Calculated properties

orthorhombic C₄H₁₂CdI₂N₄Se₄ in Fdd2, orthorhombic
functional: rVV10
remark: doubtful
hole effective mass mh* harmonically averaged over directions: 2.082 mₑ

hexagonal V₅AlC₂ in P6̄m2, hexagonal
functional: PBEsol
density of states N(E) averaged over approximately EF ± 0.2 eV: 0.917 states/eV per atom

CsScSe2 in C2/c
functional: r²SCAN
K0: 12 GPa

tetragonal SmSc₂O₄Cl in P4/mmm, tetragonal
functional: HSE06
computed band gap Eg: 0.0 eV

monoclinic In₃AsSb₂ in Cm, monoclinic
functional: PBEsol
density of states N(E) averaged over approximately EF ± 0.2 eV: 0.405 states/eV per atom

monoclinic Co₂Ni₂CuRu₂ in Pm, monoclinic
functional: HSE12
magnetic moment per atom: 1.3 Bohr magnetons per atom

tetragonal MnNi₅Al in P4/mmm, tetragonal
functional: HSE06
remark: not the ground state; doubtful: it relaxed to a cell whose proportions differ from the given one's by over 8%
average volume per atom: 13 Å³/atom

L12 TiAl₃ in Pm3̄m, cubic, +1.5% (001) biaxial strain
functional: HSE06
computed band gap Eg: 0.0 eV
experiment: unstrained TiAl3 (phase not stated): band gap 0 eV (metallic, no gap)